potassium germyl (Pm, monoclinic), antimony dopant on a germanium site (SbGe), 1-in-6 replacement
functional: r2SCAN+D3(BJ)
remark: doubtful: it includes the strain energy of another functional's geometry
substitution energy: 1.85 eV

wurtz-stannite AgCd2GaSe4, neutral silver vacancy (VAg), 32 atoms/cell
functional: DFT (r2SCAN)
mean outward shift of the defect site's first shell of neighbours: -0.159 Å
largest shift of a host atom: 0.244 Å

Al4P2AsSb (P3m1), neutral As-on-Sb antisite, 72-atom cell
functional: OFR2
calculated widest gap near the Fermi level: 0.745 eV
calculated gap between filled and empty levels: 0.745 eV

Sc10SbAs7Se2 (Pm, monoclinic)
functional: DFT (LDA)
remark: doubtful: it includes the strain energy of another functional's geometry
formation energy: -1.51 eV per atom